Crystal; Symmetry; Functional; Average volume per atom [Å³/atom]
AlBCSe; P3m1; r²SCAN+rVV10; 13